DFT results

Calculations on SbO2At (Cmcm) with r2SCAN+D3(BJ) yield a computed band gap of 0.00 eV.

Calculations on rhombohedral BiFeO3 with DD-PBE0 yield a computed band gap of 2.06 eV.